{"compound": "Ga1 N1", "space_group": "P6_3mc, No. 186", "system": "B4 structure, shear plane (0001), shear direction [1-100], other stresses relaxed to a constant 2 GPa hydrostatic tension, stress and strain as increments from the hydrostatic state", "method": "DFT-PBEsol", "Cauchy shear stress at 21% shear strain [GPa]": 16.0, "Cauchy shear stress at 24.5% shear strain [GPa]": 17.6, "Cauchy shear stress at 28% shear strain [GPa]": 18.9, "Cauchy shear stress at 31.5% shear strain [GPa]": 19.7, "Cauchy shear stress at 33.3% shear strain [GPa]": 19.8, "Cauchy shear stress at 35% shear strain [GPa]": 19.7}
{"compound": "Co1 Si2", "space_group": "Fm-3m, No. 225", "system": "fluorite phase, (001)[110] shear deformation with the remaining strain components free to relax", "method": "RPBE", "Cauchy shear stress at 1.4% shear strain [GPa]": 1.21, "Cauchy shear stress at 3.5% shear strain [GPa]": 2.99, "Cauchy shear stress at 7% shear strain [GPa]": 5.69, "Cauchy shear stress at 10.5% shear strain [GPa]": 7.51}
{"compound": "O1 Zn1", "space_group": "P6_3mc, No. 186", "system": "wurtzite phase, under pure shear stress on the (11-22) plane in the [-1-123] direction", "method": "DFT-PBEsol", "Cauchy shear stress at 21% shear strain [GPa]": 7.32, "Cauchy shear stress at 24.5% shear strain [GPa]": 7.45, "Cauchy shear stress at 26.2% shear strain [GPa]": 7.30, "Cauchy shear stress at 28% shear strain [GPa]": 6.97}
{"compound": "Si", "space_group": "Fd-3m, No. 227", "system": "ordered alloy with Ge substituting for 1 of 32 Si atoms, Si31Ge (I-43m), uncharged cell, pure shear stress on (111) along [11-2], other stresses zero", "method": "DFT-PBEsol", "Cauchy shear stress at 1.4% shear strain [GPa]": 0.73, "Cauchy shear stress at 3.5% shear strain [GPa]": 1.77, "Cauchy shear stress at 7% shear strain [GPa]": 3.27, "Cauchy shear stress at 10.5% shear strain [GPa]": 4.44, "Cauchy shear stress at 14% shear strain [GPa]": 5.34, "Cauchy shear stress at 17.5% shear strain [GPa]": 5.92}
{"compound": "Al", "space_group": "Fm-3m, No. 225", "system": "under (110)[001] shear, all other stress components relaxed", "method": "DFT-r2SCAN", "remark": "past the first instability in r2SCAN", "Cauchy shear stress at 21% shear strain [GPa]": 8.83, "Cauchy shear stress at 24.5% shear strain [GPa]": 9.62, "Cauchy shear stress at 28% shear strain [GPa]": 10.1, "Cauchy shear stress at 31.5% shear strain [GPa]": 10.3, "Cauchy shear stress at 35% shear strain [GPa]": 10.0}
{"compound": "O3 Sr1 Ti1", "space_group": "Pm-3m, No. 221", "system": "cubic perovskite phase, pure shear stress on the (001) plane in the [100] direction", "method": "RPBE", "remark": "in r2SCAN the structure is unstable, or nearly so, even before it's strained", "Cauchy shear stress at 21% shear strain [GPa]": 22.1, "Cauchy shear stress at 24.5% shear strain [GPa]": 24.7, "Cauchy shear stress at 28% shear strain [GPa]": 26.1, "Cauchy shear stress at 29.5% shear strain [GPa]": 26.2, "Cauchy shear stress at 31.5% shear strain [GPa]": 26.0, "Cauchy shear stress at 35% shear strain [GPa]": 24.7}
{"compound": "Al1 N1", "space_group": "P6_3mc, No. 186", "system": "ordered alloy with As substituting for 1 of 8 N atoms, B4 parent lattice, cell formula Al8N7As, cell symmetry P3m1, total charge 0, shear plane (10-10), shear direction [-12-10], all other stresses zero", "method": "DFT-r2SCAN", "Cauchy shear stress at 1.4% shear strain [GPa]": 1.48, "Cauchy shear stress at 3.5% shear strain [GPa]": 3.66, "Cauchy shear stress at 7% shear strain [GPa]": 7.06, "Cauchy shear stress at 10.5% shear strain [GPa]": 9.98, "Cauchy shear stress at 14% shear strain [GPa]": 12.1, "Cauchy shear stress at 15.8% shear strain [GPa]": 12.6}
{"compound": "Mo", "space_group": "Im-3m, No. 229", "system": "under (110)[1-10] shear, all other stress components relaxed", "method": "DFT-r2SCAN", "Cauchy shear stress at 1.4% shear strain [GPa]": 2.27, "Cauchy shear stress at 3.5% shear strain [GPa]": 5.72, "Cauchy shear stress at 7% shear strain [GPa]": 11.2, "Cauchy shear stress at 10.5% shear strain [GPa]": 15.8, "Cauchy shear stress at 14% shear strain [GPa]": 18.8, "Cauchy shear stress at 15.8% shear strain [GPa]": 19.3}
{"compound": "InP", "space_group": "F-43m", "system": "ordered alloy with C on 1 of 8 In sites, neutral In7CP8 cell of symmetry F-43m, in shear on (111) along [11-2], other stresses relaxed", "method": "DFT-r2SCAN", "Cauchy shear stress at 21% shear strain [GPa]": 2.75, "Cauchy shear stress at 22.8% shear strain [GPa]": 2.68, "Cauchy shear stress at 24.5% shear strain [GPa]": 1.32}
{"compound": "Ti", "space_group": "P6_3/mmc, No. 194", "system": "under (0001)[2-1-10] shear, all other stress components relaxed", "method": "DFT-r2SCAN", "remark": "in r2SCAN the structure is unstable, or nearly so, even before it's strained; sensitive to the electronic smearing", "Cauchy shear stress at 1.4% shear strain [GPa]": 0.74, "Cauchy shear stress at 3.5% shear strain [GPa]": 1.82, "Cauchy shear stress at 7% shear strain [GPa]": 3.49, "Cauchy shear stress at 10.5% shear strain [GPa]": 4.82, "Cauchy shear stress at 14% shear strain [GPa]": 5.73, "Cauchy shear stress at 17.5% shear strain [GPa]": 6.21}
{"compound": "Ca1 F2", "space_group": "Fm-3m, No. 225", "system": "fluorite phase, (001)[100] shear deformation with the remaining strain components free to relax", "method": "RPBE", "remark": "past the first instability in r2SCAN", "Cauchy shear stress at 45.5% shear strain [GPa]": 6.28, "Cauchy shear stress at 49% shear strain [GPa]": 6.05}
{"compound": "As1 Ga1", "space_group": "F-43m, No. 216", "system": "(111)[11-2] shear with a fixed superimposed hydrostatic pressure of 4 GPa, other stresses relaxed to their hydrostatic values, stress and strain in excess of the hydrostatic preload", "method": "DFT-r2SCAN", "Cauchy shear stress at 1.4% shear strain [GPa]": 0.56, "Cauchy shear stress at 3.5% shear strain [GPa]": 1.32, "Cauchy shear stress at 7% shear strain [GPa]": 2.47, "Cauchy shear stress at 10.5% shear strain [GPa]": 3.45, "Cauchy shear stress at 14% shear strain [GPa]": 4.27, "Cauchy shear stress at 17.5% shear strain [GPa]": 4.92}
{"compound": "Cd1 Te1", "space_group": "F-43m, No. 216", "system": "under (111)[11-2] shear, all other stress components relaxed", "method": "RPBE", "Cauchy shear stress at 59.5% shear strain [GPa]": 2.25}
{"compound": "Ga2O3", "space_group": "C2/m", "system": "β-gallia-type structure, axes b < c < a, β = 104°, in shear on (001) along [010], other stresses relaxed", "method": "DFT-PBEsol", "Cauchy shear stress at 1.4% shear strain [GPa]": 0.67, "Cauchy shear stress at 3.5% shear strain [GPa]": 1.64, "Cauchy shear stress at 7% shear strain [GPa]": 3.06, "Cauchy shear stress at 8.8% shear strain [GPa]": 3.58, "Cauchy shear stress at 10.5% shear strain [GPa]": 3.79, "Cauchy shear stress at 11.4% shear strain [GPa]": 3.66}
{"compound": "NiAl", "space_group": "Pm-3m", "system": "in shear on (112) along [-1-11], other stresses relaxed", "method": "RPBE", "Cauchy shear stress at 1.4% shear strain [GPa]": 0.59, "Cauchy shear stress at 3.5% shear strain [GPa]": 1.34, "Cauchy shear stress at 7% shear strain [GPa]": 2.37, "Cauchy shear stress at 10.5% shear strain [GPa]": 3.23, "Cauchy shear stress at 14% shear strain [GPa]": 3.97, "Cauchy shear stress at 17.5% shear strain [GPa]": 4.58}
{"compound": "Si2 W1", "space_group": "I4/mmm, No. 139", "system": "C11b, shear along [1-11] on (110) superimposed on a constant 4 GPa hydrostatic pressure, remaining stresses relaxed, stress and strain zeroed at the hydrostatic state", "method": "DFT-r2SCAN", "Cauchy shear stress at 21% shear strain [GPa]": 31.5, "Cauchy shear stress at 24.5% shear strain [GPa]": 32.3, "Cauchy shear stress at 28% shear strain [GPa]": 31.5}